PBE predicts that a two-dimensional structure of GeSSe (remark: doubtful) has an electron affinity of 5.92 eV.

r2SCAN predicts that a two-dimensional structure of WMoS3Se (remark: doubtful) has an electron affinity of 4.29 eV.

PBEsol predicts that a two-dimensional structure of Al2SeS has an electron affinity of 4.07 eV.

PBE0@PBE predicts that a two-dimensional structure of BiSbSe3 (biaxially strained in plane by +2.25%) (remark: doubtful) has an electron affinity of 4.89 eV.

revPBE gives a two-dimensional structure of GeBi2SeTe3 (remark: doubtful) an electron affinity of 5.10 eV.

LDA predicts that a two-dimensional structure of antimony tritelluride (Sb2Te3) (uniaxial strain of -0.8% parallel to the shortest primitive vector) has an electron affinity of 4.31 eV.

LDA predicts that a two-dimensional structure of GaSbSe2Te (remark: doubtful) has an electron affinity of 5.10 eV.

revPBE predicts that a two-dimensional structure of HfSTe has an electron affinity of 5.06 eV.

MS2 predicts that a two-dimensional structure of cadmium(II) iodide (CdI2) (biaxially strained in plane by +1.6%) has an electron affinity of 3.75 eV.

revTPSS gives a two-dimensional structure of HfTiS4 (biaxially strained in plane by +3%) an electron affinity of 5.65 eV.

HSE06 gives a sheet of GeBi2STe3 (remark: doubtful) an electron affinity of 4.94 eV.

RPBE predicts that a two-dimensional structure of BiSbS3 (remark: doubtful) has an electron affinity of 5.33 eV.

r2SCAN gives a two-dimensional structure of InGaSe2 (remark: doubtful) an electron affinity of 4.09 eV.

LDA predicts that a sheet of ZrTiP2Cl2 (remark: doubtful) has an electron affinity of 4.93 eV.

PBE predicts that a two-dimensional structure of germanium(IV) sulfide (GeS2) (biaxially strained in plane by +0.8%) has an electron affinity of 4.44 eV.

HSEsol gives a two-dimensional structure of Sc2SeTe2 an electron affinity of 4.85 eV.

RPBE predicts that a two-dimensional structure of gallium(II) selenide (GaSe) has an electron affinity of 3.64 eV.

r2SCAN predicts that a two-dimensional structure of tungsten disulphide (WS2) has an electron affinity of 4.02 eV.

PBE gives a two-dimensional structure of indium monosulfide (InS) an electron affinity of 4.66 eV.

PBE0@PBE gives a two-dimensional structure of Sb2SeTe2 (uniaxial Δa/a0 = +1.5% at fixed transverse dimensions, with a the shortest lattice vector) (remark: doubtful) an electron affinity of 3.91 eV.

WC gives a two-dimensional structure of BiSbTe3 (remark: doubtful) an electron affinity of 4.31 eV.

LAK gives a two-dimensional structure of PbPS3 (biaxially strained in plane by +1%) an electron affinity of 4.00 eV.

r2SCAN predicts that a two-dimensional structure of Bi3SbTe6 (biaxially strained in plane by +1.5%) has an electron affinity of 4.45 eV.

HSE06@PBE gives a two-dimensional structure of molybdenum diselenide (MoSe2) (biaxially strained in plane by +1%) an electron affinity of 3.70 eV.